| Crystal | Symmetry | System | Functional | Calculated band gap [eV] |
|---|---|---|---|---|
| TaRb₃S₄ | I-43m | - | r²SCAN | 2.97 |
| Cd₂Zn₂HgSTe₄ | P1 | P1 configuration, 67% heteroatomic pairs | r²SCAN | 1.01 |